Simulation summary

Mg2IrZn2 (C2/c) by DFT (LDA) => density of states N(E) averaged over approximately E_F ± 0.4 eV 0.336 states/eV per atom
AgCu2SnSe4 (I-42m), neutral tin vacancy, 32-atom cell by DFT (LDA) => density of states N(E) averaged over approximately E_F ± 0.4 eV 0.617 states/eV per atom
SrZn3Ga9 (C2/m) by DFT-PBEsol => density of states N(E) averaged over approximately E_F ± 0.4 eV 0.348 states/eV per atom, Voigt–Reuss–Hill shear modulus 11.59 GPa, Young's modulus (Voigt–Reuss–Hill average) 32.57 GPa, Poisson's ratio from the Hill-averaged bulk and shear moduli 0.405
ordered La7In0.5Al0.5 (P4/mmm), neutral indium on the lanthanum site (site 3 of 5), 32-atom cell by DFT-PBEsol => density of states N(E) averaged over approximately E_F ± 0.4 eV 1.345 states/eV per atom
CoPt7Ni6 (C2/m), substitutional palladium on the platinum site (site 1 of 4), 1 in 21 by DFT (r2SCAN) => density of states N(E) averaged over approximately E_F ± 0.4 eV 0.945 states/eV per atom, spin polarisation in the vicinity of the Fermi level -59.00 %, net magnetic moment of the simulation cell (spin only) 31.33 μB, maximum local spin moment 2.277 μB
ZrIr2Zn (Fm-3m), substitutional gold on the iridium site, 1 in 16 by hybrid DFT (HSE06) => density of states N(E) averaged over approximately E_F ± 0.4 eV 0.198 states/eV per atom
ZrNb2WN4 (P3m1), Ta substituting for Nb (site 1 of 2), 1 in 8 by r²SCAN+SOC => density of states N(E) averaged over approximately E_F ± 0.4 eV 0.299 states/eV per atom
Fe2CoNi3 (Cmmm), neutral cobalt vacancy, 36-atom cell by HSE03 => density of states N(E) averaged over approximately E_F ± 0.4 eV 0.337 states/eV per atom, spin polarisation in the vicinity of the Fermi level -30.88 %, net magnetic moment of the simulation cell (spin only) 59.71 μB, maximum local spin moment 3.367 μB
Hf6VCN6 (I4/mmm) by r²SCAN+SOC => density of states N(E) averaged over approximately E_F ± 0.4 eV 0.365 states/eV per atom
Pb2TiNbO6 (P4/mmm), substitutional tin on the lead site, 1 in 8 by r²SCAN+SOC => density of states N(E) averaged over approximately E_F ± 0.4 eV 0.319 states/eV per atom
Sn7Ge4Si (P3m1) by MGGAC => density of states N(E) averaged over approximately E_F ± 0.4 eV 0.046 states/eV per atom
Pd5Cu5B2 (F-43m), C substituting for B, 1 in 4 by DFT-PBEsol => density of states N(E) averaged over approximately E_F ± 0.4 eV 0.319 states/eV per atom
LaIr3Zn2 (P6/mmm), neutral B interstitial, 36-atom cell by DFT-PBEsol => density of states N(E) averaged over approximately E_F ± 0.4 eV 0.716 states/eV per atom
TiCoPtGa (R3m), substitutional aluminum on the gallium site, 1 in 8 by DFT (r2SCAN) => density of states N(E) averaged over approximately E_F ± 0.4 eV 0.227 states/eV per atom, net magnetic moment of the simulation cell (spin only) 0.004 μB, maximum local spin moment 1.696 μB
Pd3Au13 (Amm2) by DFT (r2SCAN) => density of states N(E) averaged over approximately E_F ± 0.4 eV 0.282 states/eV per atom
Zr2Ta3C5 (C2/m) by r²SCAN-L => density of states N(E) averaged over approximately E_F ± 0.4 eV 0.277 states/eV per atom
CaLa2CoO6 (R-3), substitutional strontium on the lanthanum site, 1 in 8 by r²SCAN+rVV10 => density of states N(E) averaged over approximately E_F ± 0.4 eV 0.235 states/eV per atom, spin polarisation in the vicinity of the Fermi level -92.11 %, net magnetic moment of the simulation cell (spin only) 5 μB, maximum local spin moment 1.236 μB
tetragonal calcium disilicide by mBEEF => density of states N(E) averaged over approximately E_F ± 0.4 eV 0.259 states/eV per atom
SnCoGe (F-43m), substitutional lead on the germanium site, 1 in 8 by DFT-PBEsol => density of states N(E) averaged over approximately E_F ± 0.4 eV 0.600 states/eV per atom
WPdNi2Ge2 (P4mm) by DFT-PBEsol => density of states N(E) averaged over approximately E_F ± 0.4 eV 0.708 states/eV per atom
L12 Ni3Ge (Pm-3m), As substituting for Ge, 12.5% As by HSE03 (remark: doubtful: the average over energy may be far from the value at the Fermi level itself, and can even change the other way) => density of states N(E) averaged over approximately E_F ± 0.4 eV 0.419 states/eV per atom
1T-tantalum disulphide, substitutional zinc on the tantalum site, 5.56% Zn by HSE12s (remark: doubtful: the cells may differ in a second way, such as a distortion that only some of them made, so their differences needn't come from the stated change) => density of states N(E) averaged over approximately E_F ± 0.4 eV 0.344 states/eV per atom
TiAl7 (C2/m), substitutional niobium on the titanium site, 1 in 9 by hybrid DFT (HSE06) (remark: doubtful) => density of states N(E) averaged over approximately E_F ± 0.4 eV 0.397 states/eV per atom
Ag6SnSb (P4/mmm) by mBEEF => density of states N(E) averaged over approximately E_F ± 0.4 eV 0.275 states/eV per atom